amorphous Ga-Zn oxide (Ga:Zn = 1:5), Zn atom (bonded to 4 O; 3.28 Å from the defect) at an O vacancy holding one H (charge +1; as H on metal; the missing O was bonded to 1 Ga and 3 Zn; nearest metals Zn at 1.9 Å, Ga at 2.0 Å, Zn at 2.0 Å, Zn at 2.4 Å and Zn at 3.1 Å) by r2SCAN (remark: not checked against measurements; a learned potential made the glass; without the cell's charged background, about 0.2 eV higher per unit of positive charge; with the core hole its sign may differ) => initial-state Zn 1s binding-energy shift (relative to its element's mean in the defect-free film) -0.35 eV, initial-state Zn 1s binding-energy shift (relative to the same atom without the defect) 0.01 eV
(-111) face of β-ZrF4, ligand transfer F* + B(CH3)3 → CH3* + BF(CH3)2, which hands CH3 to a top Zr atom (originally bonded to 6 F), cell area 1.80 nm² by transition-state theory on r2SCAN+rVV10 (remark: this method missed its lab check on barriers; a lower path may exist; the products lie above the transition state) => log10 of the rate of crossing the barrier in s⁻¹ (from the gas at 1 Torr, per free site, 150 °C) -8.4, log10 of the rate of crossing the barrier in s⁻¹ (from the gas at 1 Torr, per free site, 250 °C) -6.9, log10 of the rate of crossing the barrier in s⁻¹ (from the gas at 1 Torr, per free site, 350 °C) -5.8, log10 of the rate constant of crossing the barrier in s⁻¹ (from the adsorbed state, 150 °C) -0.9, log10 of the rate constant of crossing the barrier in s⁻¹ (from the adsorbed state, 250 °C) 1.3, log10 of the rate constant of crossing the barrier in s⁻¹ (from the adsorbed state, 350 °C) 2.7